{"formula": "largely disordered Tl3Tc in contact with a-HfO2, with 2 O/nm² at the interface", "xc": "r2SCAN", "remark": "a learned potential made the glass; this method failed its lab check", "effective work function [eV]": 4.414}
{"formula": "crystalline PtTc in contact with a-HfO2, with 2 O/nm² at the interface", "xc": "r2SCAN", "remark": "a learned potential made the glass; this method failed its lab check", "effective work function [eV]": 5.006}
{"formula": "crystalline AuIr on amorphous Al2O3", "xc": "r2SCAN", "remark": "a learned potential made the glass; this method failed its lab check", "effective work function [eV]": 5.378}
{"formula": "crystalline Ni3Pt in contact with a-ZrO2", "xc": "r2SCAN", "remark": "a learned potential made the glass; this method failed its lab check", "effective work function [eV]": 4.530}
{"formula": "crystalline Ta3WC4 in contact with a-Al2O3", "xc": "r2SCAN", "remark": "a learned potential made the glass; this method failed its lab check", "effective work function [eV]": 3.976}
{"formula": "crystalline Ru3Ta in contact with a-ZrO2, with 2 O/nm² at the interface", "xc": "r2SCAN", "remark": "a learned potential made the glass; this method failed its lab check", "effective work function [eV]": 4.271}
{"formula": "crystalline Ta3Pt in contact with a-Al2O3, with 4.5 O/nm² at the interface", "xc": "r2SCAN", "remark": "a learned potential made the glass; this method failed its lab check", "effective work function [eV]": 4.246}
{"formula": "crystalline Ni3Ru in contact with a-Al2O3, with 4.5 O/nm² at the interface", "xc": "r2SCAN", "remark": "a learned potential made the glass; this method failed its lab check", "effective work function [eV]": 5.624}
{"formula": "largely disordered Zr3Mo in contact with a-ZrO2, with 7 O/nm² at the interface", "xc": "r2SCAN", "remark": "a learned potential made the glass; this method failed its lab check", "effective work function [eV]": 3.527}
{"formula": "InPb on amorphous ZrO2", "xc": "r2SCAN", "remark": "a learned potential made the glass; this method failed a lab check: effective work function on HfO₂", "effective work function [eV]": 4.030}
{"formula": "Sc3Nb in contact with a-HfO2", "xc": "r2SCAN", "remark": "a learned potential made the glass; this method failed a lab check: effective work function on HfO₂", "effective work function [eV]": 3.342}
{"formula": "crystalline Ru3Pt in contact with a-HfSiO4, with 7 O/nm² at the interface", "xc": "r2SCAN", "remark": "a learned potential made the glass; this method failed its lab check", "effective work function [eV]": 5.952}
{"formula": "Zr3Fe in contact with a-HfO2", "xc": "r2SCAN", "remark": "a learned potential made the glass; this method failed a lab check: effective work function on HfO₂", "effective work function [eV]": 3.501}
{"formula": "crystalline Os3Cu in contact with a-HfO2, with 2 O/nm² at the interface", "xc": "r2SCAN", "remark": "a learned potential made the glass; this method failed its lab check", "effective work function [eV]": 4.859}
{"formula": "Zr3Lu in contact with a-Al2O3", "xc": "r2SCAN", "remark": "a learned potential made the glass; this method failed a lab check: effective work function on HfO₂", "effective work function [eV]": 3.706}
{"formula": "largely disordered Cd3Ru in contact with a-ZrO2, with 7 O/nm² at the interface", "xc": "r2SCAN", "remark": "a learned potential made the glass; this method failed its lab check", "effective work function [eV]": 4.746}
{"formula": "AlMo in contact with a-SiO2", "xc": "r2SCAN", "remark": "a learned potential made the glass", "effective work function [eV]": 3.957, "work function of the separated electrode [eV]": 4.239, "unrelaxed interfacial separation energy per unit area [J/m2]": 0.764}
{"formula": "crystalline Al3V in contact with a-ZrO2, with 4.5 O/nm² at the interface", "xc": "r2SCAN", "remark": "a learned potential made the glass; this method failed its lab check", "effective work function [eV]": 3.671}